Compound	Space group	Case	Method	Result
V3CrFe2	P4/mmm	-	r²SCAN	cell volume per atom 12.8 Å3/atom
Al6MnNi4	Immm, No. 71	-	GGA-PBEsol	crystallographic density Dx 5.40 g/cc; decomposition energy (negative if stable) 65 meV/atom; total DOS at the Fermi energy 0.33 per eV per atom
Ag2RhSe5Si	P-1, No. 2	-	HSE06+D3	magnetic moment 0.00 μB per atom
Co6PdRh	Fm-3m, No. 225	double counting: fixed, bands: pbesol, kelvin: 600	PBEsol+DMFT at 600 K with a fixed double counting, paramagnetic	gap in the paramagnetic DMFT spectral function 0.0 eV; DFT+DMFT mass enhancement factor 2.53; linear specific-heat coefficient γ (DMFT, per f.u.) 140.2 mJ/(mol K²); largest long-lived local moment along one axis in paramagnetic DMFT 1.01 Bohr magnetons; largest DMFT instantaneous on-site magnetic moment (z component) 1.71 Bohr magnetons
Ga2Pt2Te5	P3m1, No. 156	-	r2SCAN+rVV10	crystallographic density Dx 8.01 g/cc; decomposition energy (negative if stable) 84 meV/atom; E_coh 3.80 eV atom⁻¹; total DOS at the Fermi energy 0.22 per eV per atom
Ge3Pd2Ta	Pmc2_1, No. 26	-	r²SCAN	magnetic moment 0.00 μB per atom
PtF2	P21/c	-	r²SCAN	B0 59 GPa
Hf2Li4S6Ti	P2_1/m, No. 11	(001) slab	r²SCAN	surface energy per unit area 0.27 J m⁻²